| Crystal | Space group | Functional | Result |
|---|---|---|---|
| Pd7Te | Fm-3m | r2SCAN+rVV10 | heat of formation -0.12 eV atom⁻¹ |
| InGa2Te3 | C2/m | perturbation theory (r2SCAN) | AMSET input high-frequency relative permittivity 7.9 |